DFT results

Crystal, Symmetry, Theory, Remark, Result
tetragonal NaCu2PSe4, I-42m, PBEsol, -, hole mass (harmonic mean over directions) 0.731 m_e
orthorhombic MgSiPSb, I212121, r2SCAN, -, hole mass (harmonic mean over directions) 0.280 m_e
trigonal TlHgInCl6, P312, r2SCAN, -, hole mass (harmonic mean over directions) 0.919 m_e
orthorhombic GaAlTeS2, Cmc21, HSE06+D3(BJ), -, hole mass (harmonic mean over directions) 0.366 m_e; highest zone-centre vibration of the computed cell 382.5 cm⁻¹
LuGdO4, Cm, TM, -, hole mass (harmonic mean over directions) 2.215 m_e; largest spin moment on one atom 6.747 μB
Bi2Sn2O7, C2/m, r2SCAN, -, hole mass (harmonic mean over directions) 1.588 m_e
CaMg2P2O8, P-3, r2SCAN+D4, doubtful, hole mass (harmonic mean over directions) 4.045 m_e
rhombohedral Pb3Bi2Se6, R-3m, rev-vdW-DF2, -, hole mass (harmonic mean over directions) 0.157 m_e; shear modulus (Hill average) 24.74 GPa; Young's modulus (Hill average) 61.83 GPa; elastic constant C11 81.45 GPa; elastic constant C12 22.61 GPa